Computed values

Crystal & Case & Functional & Remark & Result \\
\hline
Ir(acac)3–HI–H$_2$ thermal ALD process for Ir on Ir(111) & doses: 10 Pa for 2 s then 100 Pa for 10 s then 100 Pa for 10 s, with 5 s purges, acac: acetylacetonate & a mean-field microkinetic model on rev-vdW-DF2 (worse than guessing on published processes) & this model missed its lab check; the model has no sink for the precursor's carbon, so any that stays limits growth; no growth of Ir; that may be false, as this functional puts deposition too far uphill & net per-cycle Ir growth at 100 °C 0.00 atoms/nm² \\
thermal ALD recipe for IrSi (pulse order: CpIr(ethylene)2, Si$_2$H$_6$) on IrSi(011) with Si surface termination (b < a < c cell) & doses: 10 Pa for 2 s then 100 Pa for 10 s, with 5 s purges & a mean-field microkinetic model on optB88-vdW//rev-vdW-DF2 (worse than guessing on published processes) & this model missed its lab check; growth from the precursor alone may be false; the model has no sink for the precursor's carbon, so any that stays limits growth; no growth of IrSi, with solid C favoured; that may be false, as this functional puts deposition too far uphill & net per-cycle Ir growth at 200 °C 0.012 atoms/nm²; net per-cycle Si growth at 200 °C 0.019 atoms/nm² \\